Simulation summary

Compound & Symmetry & Case & Method & Remark & Result \\
\hline
wurtzite GaN & - & ruthenium incorporated on the gallium sublattice, charge +2, spin 1/2, about Cs symmetry, nucleus: Ga with 4 N at 1.92 to 2.03 Å, 3.2 Å from the atom with the most spin, mean of 2 alike & DD-PBE0 on HSE06 geometries & the isotropic part lacks core polarization & ⁶⁹Ga isotropic hyperfine coupling 7.29 MHz; ⁶⁹Ga anisotropic hyperfine parameter b (A∥ = a + 2b) 2.01 MHz \\
NH3* → NH2* + H* on Ir(211) precovered with 14.6 F/nm² & - & surface cell area 1.09 nm² & harmonic transition-state theory on r2SCAN+rVV10//rev-vdW-DF2 & the same calculation in rev-vdW-DF2 missed its lab check on clean surfaces' barriers; the layer rearranges into a lower form than its reference; the layer rearranges into a higher form than its reference, and a lower one may exist; the layer has a lower arrangement that the search missed; the barrier may be too high, as the path starts above the reactants' lowest state; the surface itself rearranges & log10 of the reverse reaction rate per site in s⁻¹ at unit coverages and 300 °C 1.4 \\
monoclinic HfO2 & P2_1/c, #14 & pair made of strontium incorporated on the hafnium sublattice and tantalum incorporated on the hafnium sublattice, charge -2, spin 1/2, about C1 symmetry, nucleus: O with 1 Hf at 1.98 Å, 1 Ta at 2.00 Å and 1 Sr at 2.43 Å, 2.0 Å from the atom with the most spin & DD-PBE0 on HSE06 geometries & - & isotropic ¹⁷O hyperfine constant A_iso 5.36 MHz; anisotropic ¹⁷O hyperfine coupling constant b (A∥ = a + 2b) -3.69 MHz; Voronoi spin population of the atom 0.041 electrons \\
amorphous indium-gallium oxide (2:1 In:Ga) & - & O atom (bonded to 2 In and 1 Ga at 1.90 to 2.30 Å), defect-free quenched configuration #7 & LAK on r2SCAN geometries & such values missed their lab check; a learned potential made the glass; the sign means little, as η is near 1 & ¹⁷O quadrupole coupling constant (C_Q) -3.26 MHz \\
Ga-As bond breaking by HF(aq) in GaAs modeled as a Ga(OH)2(H2O)-AsH2 cluster & - & 4 additional explicit waters, etchant concentration 1 mol/L, via initial coordination of the entering group to the metal & LC-ωPBE-D3(BJ)/SMD//B3LYP-D4 & this method missed its lab check; includes the metal's uptake of water; the metal may hold too few waters & relative Gibbs energy of the pre-reactive complex (25 °C, separated reactants as zero) -5.4 kJ mol⁻¹; Gibbs free energy of the first transition state (Ga-F bond formation) relative to the separated reactants at 25 °C 27.2 kJ mol⁻¹; ΔG of the first intermediate (bond unbroken, new non-aqua ligand on the metal) vs. separated reactants at 25 °C -28.2 kJ mol⁻¹; relative Gibbs energy of TS2 (hydrogen transfer, 25 °C, separated reactants as zero) 35.9 kJ mol⁻¹; Gibbs energy of the 2nd intermediate with respect to the infinitely separated reactants at 25 °C (bond retained, new group other than water coordinated to the metal) -1.0 kJ mol⁻¹; ΔG of the product complex vs. separated reactants (25 °C) -16.2 kJ mol⁻¹ \\
gaseous GaF3(thf) & - & name: trifluoro(tetrahydrofuran)gallium & G0W0@ωB97X-D3(BJ)//ωB97X-D3(BJ) & not checked against measurements & ionisation energy of occupied level 20, counted from the highest, degenerate levels grouped 33.9 eV; ionisation energy of occupied level 21, counted from the highest, degenerate levels grouped 35.2 eV \\
Mo_i in amorphous Y2O3 & - & charge state +2, ground-state site in each structural model, averaged over models & r²SCAN & a learned potential made the glass; an electronic state is unsure & Bader charge of Mo 1.32 e; total magnetisation 2 Bohr magnetons \\
gaseous Nb(O)HEt & - & name: ethylhydridooxoniobium & ωB97M-V//ωB97X-D3(BJ) & not checked against measurements & EA_ad (rearranged anion structure) 1.05 eV \\